Computed values

## MgFe(CO3)2 (P-1), (011) surface, ending in 2 O over MgFeC2O2
r2SCAN+U results
surface formation energy: 0.57 J/m2

## SrAgP(10-12) (P63/mmc), AgP-terminated, with 2 Sr beneath
r²SCAN results
surface formation energy: 0.78 J/m2

## Ba2LaSbO6(10-11) (R-3), terminated by half a plane of La, with O beneath
r²SCAN results
surface formation energy: 1.32 J/m2

## SmSbTe (P4/nmm), (100) surface, ending in SmSbTe over SmSbTe
r2SCAN+rVV10 results
surface formation energy: 0.97 J/m2

## TbNiGe3(131) (Cmmm), NiGe3-terminated, with 2 Tb beneath
r²SCAN results
surface formation energy: 1.10 J/m2

## KNa2BN2 (I4/mmm), (110) surface, ending in half a plane of Na over KBN2
r²SCAN results
surface formation energy: 0.71 J/m2

## AgCuSnTe3 (P21/m), (101) surface, ending in Sn over Te
r2SCAN+rVV10 results
surface formation energy: 0.40 J/m2

## Mg2Cd2TeSe3 (C2), (30-1) surface, ending in Mg2Cd2TeSe3 over Mg2Cd2TeSe3
r2SCAN+rVV10 results
surface formation energy: 0.52 J/m2

## Ti2NbBi (P4/mmm), (110) surface, ending in Ti2NbBi over Ti2NbBi
r²SCAN results
surface formation energy: 1.24 J/m2

## B2 LaZn(111), terminated by half a plane of Zn, with La beneath
r²SCAN results
surface formation energy: 0.98 J/m2

## lanthanum phosphinate(001) (P-1), H2P-terminated, with O beneath
r²SCAN results
surface formation energy: 0.20 J/m2

## Sm2SCl4(110) (C2/c), Cl-terminated, with SmCl2 beneath
r²SCAN results
surface formation energy: 0.43 J/m2

## ZrV2Ga4(100) (I4/mmm), terminated by 2 Ga, with ZrV2 beneath
r²SCAN results
surface formation energy: 1.92 J/m2

## V4W4Mo3(010) (C2/m), V4W4Mo3-terminated, with V4W4Mo3 beneath
r²SCAN results
surface formation energy: 3.19 J/m2

## ScFe6Ge6(10-11) (P6/mmm), terminated by 2 Ge, with 3 Fe beneath
r²SCAN results
surface formation energy: 1.46 J/m2

## Y2Ru2In (Immm), (001) surface, ending in Y over Ru2In
r²SCAN results
surface formation energy: 1.35 J/m2

## bismuthinite (bismuth sulphide), (101) facet, S-terminated, with S beneath
r2SCAN+rVV10 results
surface formation energy: 0.37 J/m2

## HfRuSb (F-43m), (100) surface, ending in half a plane of Ru over HfSb
r²SCAN results
surface formation energy: 1.52 J/m2

## Al2GeO5 (Pnnm), (121) surface, ending in Al (out of AlO) over 2 O (out of Al2Ge2O7), Al, O, Al2Ge2O5 (out of Al2Ge2O7), O (out of AlO) and O
r²SCAN results
surface formation energy: 1.34 J/m2

## SrCeI4(11-1) (C2/c), terminated by half a plane of I, with I beneath
r²SCAN results
surface formation energy: 0.21 J/m2

## gamma2-Mn5Al8(11-20), terminated by 2 Al, with Mn2Al2 beneath
r²SCAN results
surface formation energy: 1.37 J/m2

## alpha-NaFeO2-type KBiSe2(10-11), terminated by half a plane of Bi, with Se beneath
r2SCAN+rVV10 results
surface formation energy: 0.46 J/m2

## S phase (MgCuAl2), (001) facet, terminated by half a plane of MgCu, with Al beneath
r²SCAN results
surface formation energy: 1.42 J/m2

## Pt3In7 (Im-3m), (111) surface, ending in In over Pt3In3
r²SCAN results
surface formation energy: 0.86 J/m2